DFT results

## hexagonal Tb<sub>2</sub>Mn<sub>12</sub>P<sub>7</sub> (space group P-6, no. 174)
r2SCAN meta-GGA results
mean Bader basin volume (Tb): 15.5 Å³
mean Bader basin volume (Mn): 11.5 Å³
mean Bader basin volume (P): 18.4 Å³

## Y4AlTeSe2 (space group P2/m)
r2SCAN+rVV10 results
mean Bader basin volume (Y): 17.1 Å³
mean Bader basin volume (Al): 35.7 Å³
mean Bader basin volume (Te): 38.6 Å³
mean Bader basin volume (Se): 32.7 Å³

## rhombohedral CaTiTa(PO<sub>4</sub>)<sub>3</sub> (space group R3c, no. 161)
r2SCAN+U results
mean Bader basin volume (Ca): 13.3 Å³
mean Bader basin volume (Ti): 8.1 Å³
mean Bader basin volume (Ta): 10.7 Å³
mean Bader basin volume (P): 2.8 Å³
mean Bader basin volume (O): 16.3 Å³

## rhombohedral Zr<sub>6</sub>IrIn (space group R-3, no. 148)
r2SCAN meta-GGA results
mean Bader basin volume (Zr): 18.7 Å³
mean Bader basin volume (Ir): 31.1 Å³
mean Bader basin volume (In): 28.2 Å³

## monoclinic Na<sub>2</sub>Sr<sub>3</sub>NpO<sub>6</sub> (space group C2/m, no. 12)
r2SCAN+U results
mean Bader basin volume (Na): 8.7 Å³
mean Bader basin volume (Sr): 16.7 Å³
mean Bader basin volume (Np): 17.1 Å³
mean Bader basin volume (O): 17.1 Å³

## cubic OsBe<sub>4</sub>Si (space group F-43m, no. 216)
r2SCAN meta-GGA results
mean Bader basin volume (Os): 29.6 Å³
mean Bader basin volume (Be): 1.9 Å³
mean Bader basin volume (Si): 12.0 Å³

## Y5Co2Rh (space group I4/mcm)
r2SCAN meta-GGA results
mean Bader basin volume (Y): 18.7 Å³
mean Bader basin volume (Co): 25.7 Å³
mean Bader basin volume (Rh): 39.4 Å³

## tetragonal Sc<sub>3</sub>Ag<sub>2</sub>Au (space group P4/mmm, no. 123)
r2SCAN meta-GGA results
mean Bader basin volume (Sc): 11.7 Å³
mean Bader basin volume (Ag): 27.3 Å³
mean Bader basin volume (Au): 28.6 Å³

## triclinic TiNbSbO<sub>6</sub> (space group P-1, no. 2)
r2SCAN meta-GGA results
mean Bader basin volume (Ti): 7.0 Å³
mean Bader basin volume (Nb): 9.1 Å³
mean Bader basin volume (Sb): 18.1 Å³
mean Bader basin volume (O): 12.8 Å³

## tetragonal Ca<sub>4</sub>GeP<sub>4</sub> (space group P4<sub>2</sub>/nmc, no. 137)
r2SCAN meta-GGA results
mean Bader basin volume (Ca): 14.3 Å³
mean Bader basin volume (Ge): 14.9 Å³
mean Bader basin volume (P): 35.2 Å³

## monoclinic C<sub>3</sub>H<sub>6</sub>N<sub>8</sub>O<sub>3</sub> (space group P2<sub>1</sub>/c, no. 14)
r2SCAN+rVV10 results
mean Bader basin volume (C): 6.9 Å³
mean Bader basin volume (H): 2.4 Å³
mean Bader basin volume (O): 13.9 Å³
mean Bader basin volume (N): 12.4 Å³

## trigonal NaLaCdCl<sub>6</sub> (space group P-31c, no. 163)
r2SCAN+rVV10 results
mean Bader basin volume (Na): 9.5 Å³
mean Bader basin volume (La): 20.8 Å³
mean Bader basin volume (Cd): 15.7 Å³
mean Bader basin volume (Cl): 33.3 Å³

## monoclinic Cu<sub>11</sub>In<sub>9</sub> (space group P2/m, no. 10)
r2SCAN meta-GGA results
mean Bader basin volume (Cu): 14.1 Å³
mean Bader basin volume (In): 19.7 Å³

## orthorhombic Ca<sub>3</sub>Sn<sub>5</sub> (space group Cmcm, no. 63)
r2SCAN meta-GGA results
mean Bader basin volume (Ca): 15.5 Å³
mean Bader basin volume (Sn): 36.0 Å³

## hexagonal Hf<sub>3</sub>Zr<sub>3</sub>GaBi<sub>2</sub> (space group P-62m, no. 189)
r2SCAN meta-GGA results
mean Bader basin volume (Hf): 20.6 Å³
mean Bader basin volume (Zr): 17.7 Å³
mean Bader basin volume (Ga): 22.3 Å³
mean Bader basin volume (Bi): 32.5 Å³

## orthorhombic Ni<sub>2</sub>In<sub>2</sub>Ga (space group Immm, no. 71)
r2SCAN meta-GGA results
mean Bader basin volume (Ni): 14.2 Å³
mean Bader basin volume (In): 18.5 Å³
mean Bader basin volume (Ga): 14.5 Å³